DFT results

Q: What does HSE06 give for boron on the silicon site next to magnesium on the silicon site in alpha-quartz silica in P3221 (ground-state structure at each charge state q) (remark: not checked against measurements)?
A: The acceptor ionization energy (0/-) is 3.14 eV, the pressure coefficient of the (0/-1) transition level relative to the valence band maximum is 119 meV/GPa and the linear pressure coefficient of E_CBM − ε(0/-1) is -14 meV/GPa.